First-principles data

HfS₂Br₂ (space group C2/m) / HSE06+D3 / mean distance from the Hf site to its 8 nearest neighbours 2.652 Å